Calculated properties

Formula; Symmetry; Method; Conduction-band effective mass [m0]
orthorhombic Na3Li3P2; Pmmm, #47; SCAN; 0.23
orthorhombic CSiO4; F222, #22; DFT (PBE); 0.59
trigonal CsAg3O2; P-3m1, #164; DFT (r2SCAN); 1.16
orthorhombic CdHgZn3Se5; Imm2, #44; DFT (PBE); 0.05
hexagonal HfSiC2; P63mc, #186; DFT (PBE); 0.52
rhombohedral zinc silicon nitride; R3m, #160; vdW-DF-cx; 0.23
orthorhombic Ba3Ti2SnO9; Cmmm, #65; LAK; 2.27
trigonal Ga5InN6; P3m1, #156; PBE+D3; 0.14